Substitutional Mn on the B site in c-BN (charge 0, spin 2, about D2d symmetry, nucleus: B with 4 N at 1.56 Å, 3.62 Å from the atom with the most spin, mean of 6 alike) was studied in hybrid DFT (HSE06) (remark: the ground state is unsure; in a test radical the isotropic part was over 25% off the all-electron value), where its smallest-magnitude ¹¹B A-tensor principal component equals -0.53 MHz, its boron-11 HFC principal value (second largest in magnitude) equals -0.54 MHz, its largest-magnitude principal value of the ¹¹B hyperfine tensor equals 1.12 MHz and its core-polarization correction to the ¹¹B Fermi-contact hyperfine coupling equals 0.00 MHz.

The Al–B complex (Al_Si–B_Si) in 4H-SiC (No. 186) (4H polytype, charge -1, spin 1/2, on the hexagonal site of Si and the quasi-cubic site of Si, about Cs symmetry, nucleus: B with 3 C at 1.60 to 1.66 Å, part of the defect, 2.5 Å from the atom with the most spin) was studied in hybrid DFT (HSE06) (remark: in a test radical the isotropic part was over 25% off the all-electron value), where its smallest-magnitude ¹¹B A-tensor principal component equals 0.14 MHz, its boron-11 HFC principal value (second largest in magnitude) equals -2.10 MHz, its largest-magnitude principal value of the ¹¹B hyperfine tensor equals -2.17 MHz and its core-polarization correction to the ¹¹B Fermi-contact hyperfine coupling equals 1.44 MHz.

The B–Na complex (B_Mg–Na_Mg) in MgO (charge -1, spin 1/2, about Cs symmetry, nucleus: B with 3 O at 1.52 to 1.57 Å, 2 Mg at 2.53 Å and 1 Na at 2.56 Å, part of the defect and with the most spin) was studied in hybrid DFT (HSE06) (remark: in a test radical the isotropic part was over 25% off the all-electron value), where its smallest-magnitude ¹¹B A-tensor principal component equals 596 MHz, its boron-11 HFC principal value (second largest in magnitude) equals 598 MHz, its largest-magnitude principal value of the ¹¹B hyperfine tensor equals 709 MHz and its core-polarization correction to the ¹¹B Fermi-contact hyperfine coupling equals -34.9 MHz.